Benchmark for Sm3Co11B4 (P6/mmm)

Lattice constant c
- calculated, PBE: 9.714 Å
- lab: 9.799 Å (Ce3Co11B4 type, 298 K)
- lab: 9.797 Å (Ce3Co11B4 type, 298 K)
- lab: 9.796 Å (Ce3Co11B4 type, 298 K)

Lattice constant a
- calculated, PBE: 5.09 Å
- lab: 5.09 Å (Ce3Co11B4 type, 298 K)
- lab: 5.092 Å (Ce3Co11B4 type, 298 K)
- lab: 5.089 Å (Ce3Co11B4 type, 298 K)